Simulation summary

Xe + Xe system (two neutral atoms in free space), energies in the center-of-mass system, classical scattering by the repulsive branch of the lowest state identified by scalar-relativistic r²SCAN (remark: this method missed its lab check on noble gases' repulsion below 80 eV) -> momentum-transfer cross section at 100 eV 7.06 Å², momentum-transfer cross section at 300 eV 4.15 Å², momentum-transfer cross section at 1000 eV 2.22 Å², momentum-transfer cross section at 3000 eV 1.16 Å²
the gas-phase dissociative electron attachment e⁻ + GaCl2(NMe2) → GaCl2 + NMe2⁻ by CCSD(T)//ωB97X-D3(BJ) (remark: not checked against measurements) -> 0 K thermochemical limit for the reaction 2.82 eV
dissociative ionization of gas-phase AlCl₃(NH₃) by electron impact to give AlCl₂(NH₃)⁺ + Cl + 2e⁻ by r²SCAN-D4//ωB97X-D3(BJ) (remark: not checked against measurements) -> 0 K thermochemical limit for the reaction 11.48 eV
orthorhombic (oIII, Pca2_1) HfO<sub>2</sub> with 1.56% of its oxygen sites left vacant without charge compensation, (001)-oriented film, +2% biaxial strain, Hf<sub>32</sub>O<sub>63</sub> supercell by r²SCAN+rVV10 -> mass per unit volume 10.269 g/cm^3, ω<sub>eff</sub> of the polar phonons 290 1/cm
uncovered Cu(100) surface, etch step CF4(g) → CF3 (on 1 Cu) + F (on 2 Cu) (CF4 breaking its C-F bond), 1.01 nm² supercell by transition-state theory on RPBE//r²SCAN+rVV10 (remark: not checked against measurements) -> log10 of the gas-surface reaction rate per open site in s⁻¹ at 1 Torr and 25 °C, gas phase as the initial state -28.8, log10 of the gas-surface reaction rate per open site in s⁻¹ at 1 Torr and 250 °C, gas phase as the initial state -14.7, log10 of the gas-surface reaction rate per open site in s⁻¹ at 1 Torr and 600 °C, gas phase as the initial state -6.9
the gas-phase ion-pair formation e⁻ + ZrCl2(NH2)2 → ZrCl2(NH2)⁺ + NH2⁻ + e⁻ by B2GP-PLYP-D3(BJ)//ωB97X-D3(BJ) (remark: not checked against measurements) -> 0 K thermochemical limit for the reaction 10.72 eV
clean α-Al<sub>2</sub>O<sub>3</sub>(0001), C atom (bonded to H and 2 C) of intact adsorbed pyrrole, adsorbed at a surface density of 0.73 × 10¹⁴ per cm² by r²SCAN ΔSCF on r²SCAN+rVV10 geometries -> C 1s binding energy (referenced to the vacuum level of the adsorbate-free surface, calibrated to one measured line) 289.99 eV
amorphous Ga<sub>2</sub>O<sub>3</sub>, O atom (bonded to 3 Ga; 2.46 Å from the defect) at an O vacancy holding one H (charge -1; as H on metal; the missing O was bonded to 4 Ga; nearest metals Ga at 1.9 Å, Ga at 2.1 Å, Ga at 2.2 Å, Ga at 2.3 Å and Ga at 3.2 Å) by LAK on r²SCAN geometries (remark: such values missed their lab check; a learned potential made the glass; metals trap two of the electrons, and in HSE06 such forms are almost never as stable as charge +1) -> oxygen-17 quadrupolar coupling C_Q 5.86 MHz
amorphous Si<sub>3</sub>N<sub>4</sub> with 4.3 NH<sub>2</sub> and 4.3 NH per 100 Å² of surface, reaction Ru(chd)(CO)3 → Ru(chd)(CO)2* + CO (Ru(chd)(CO)3 = tricarbonyl(1,3-cyclohexadiene)ruthenium) at a full inhibitor layer of butanal (bound by butanal → C4H8O*; 0.9 per nm²), surface cell area 1.16 nm² by optB88-vdW//r²SCAN+rVV10 (remark: not checked against measurements; an unconfirmed saddle; its edge-sharing tetrahedra may be unusually reactive; one patch of a glass that a learned potential made; the slab has a lower form) -> transition-state energy referenced to the reactants at infinite separation 0.51 eV, surface reaction barrier starting from the adsorbed state 1.51 eV, ΔE<sub>TS</sub>, inhibited minus uninhibited surface, each at its best site -0.12 eV
amorphous InGaZnO4 of low density (5.53 g/cm³), In atom (neighbours O at 2.02, 2.05, 2.13, 2.14 and 2.62 Å; nearest metal Zn at 3.08 Å; 2.41 Å from the defect) at an O vacancy (charge +2; the missing O was bonded to 3 In and 1 Zn; nearest metals In at 2.2 Å, In at 2.4 Å, In at 2.8 Å, In at 3.3 Å and Zn at 3.5 Å) by LAK ΔSCF on r²SCAN geometries (remark: not checked against measurements; a learned potential made the glass; includes a lasting rearrangement of the glass; without the cell's charged background, about 0.2 eV higher per unit of positive charge) -> In 3d core-level binding energy shift relative to the In average in the defect-free film 0.15 eV
a-HfO<sub>2</sub> with a surface OH coverage of 6.7 per nm², dichlorobis(cyclopentadienyl)hafnium adsorbed on a full inhibitor layer of butanethiol (bound by BuSH + OH* → C4H9S* + H2O; 3.3 per nm²), surface cell area 1.19 nm² by HSE06-D3(BJ)//r²SCAN+rVV10 (remark: not checked against measurements; one patch of a glass that a learned potential made) -> energy of molecular adsorption, with negative values meaning bound -0.91 eV
gaseous WCp(CO)⁻, singlet, anion of: carbonyl(cyclopentadienyl)tungsten by B2GP-PLYP-D3(BJ)//ωB97X-D3(BJ) (remark: a ground state's spin is unsure; the ion may have a lower form) -> E<sub>el</sub>(S = 1) − E<sub>el</sub>(S = 0) 0.07 eV, E<sub>elec</sub>(quintet) − E<sub>elec</sub>(singlet) 0.27 eV
bond-breaking step Al(CH<sub>3</sub>CH(CH<sub>2</sub>)CH<sub>3</sub>)Cl<sub>2</sub>_ads → Al(CH<sub>3</sub>CH(CH<sub>2</sub>)CH<sub>3</sub>)Cl_ads + Cl_ads on the Al/Sc-terminated Al<sub>3</sub>Sc(111) slab by optB88-vdW//rev-vdW-DF2 (remark: this method puts whole depositions too far uphill) -> reaction energy at infinite separation of the adsorbed species -0.18 eV
the reaction CHNH2* → CHNH* + H* on Si-terminated MnP-type RhSi(011) (axes b < a < c) by rev-vdW-DF2 (remark: this method missed its lab check; the barrier may be too low, as DFT didn't follow the whole path) -> activation energy (E<sub>a</sub>) relative to the adsorbed reactant state 0.76 eV
HfZrO4 (Pc), interstitial H, polar orthorhombic phase, Hf and Zr in alternate (001) planes, charge 0, spin 1/2, about C1 symmetry, nucleus: Hf with 7 O at 2.04 to 2.31 Å and 1 H at 2.41 Å, 3.37 Å from the atom with the most spin by PBEsol on HSE06 geometries (remark: this charge is never the stable one) -> net spin within the atom's Voronoi cell 0.045 electrons
amorphous CaMgSi2O6, reaction Si-O + H2O → Si-OH + H-O of one molecule with one Si-O bond, mean over 3 typical bonds by r²SCAN on r²SCAN+rVV10 geometries (remark: barely checked against measurements; a learned potential made the glass; probably about 0.2 eV too low, to judge by coupled cluster on molecules; the search is unsure in glasses with a metal; at some sites the attacked bond doesn't fully break; at some sites a higher saddle may lie on the way; at some sites it includes a lasting rearrangement of the glass) -> reaction barrier measured from the free molecule and the empty glass 1.34 eV